## NaS (space group Fm-3m)
PBE results
electronic DOS in a window of about ±0.2 eV centered on the Fermi energy: 1.823 states/eV per atom
Fermi-surface average of vF: 2.074 10⁵ m/s

## hexagonal intermetallic YGaSn (space group P-62m)
WC results
electronic DOS in a window of about ±0.2 eV centered on the Fermi energy: 0.400 states/eV per atom

## orthorhombic hafnium zirconium niobium nitride HfZrNb2N4 (space group Pmm2), (001) plane strained biaxially by +1%
PBEsol results
electronic DOS in a window of about ±0.2 eV centered on the Fermi energy: 0.427 states/eV per atom
ΔE vs. the undeformed cell: 4.094 meV per atom
mean biaxial stress (tension positive): 6.093 GPa

## Ni3Fe (space group I4/mmm)
PBE results
electronic DOS in a window of about ±0.2 eV centered on the Fermi energy: 1.012 states/eV per atom
Fermi-surface average of vF: 2.378 10⁵ m/s
electron spin polarization in an energy window around EF: -68.39 %
maximum local spin moment: 2.837 μB
energy difference ΔE with respect to the Pmmn phase: -1.53 meV per atom
experimental value: Ni3Fe (Cu3Au type (L1_2), Pm-3m): ordered moment 2.97 μB (for Fe, 298 K, neutron diffraction and magnetization)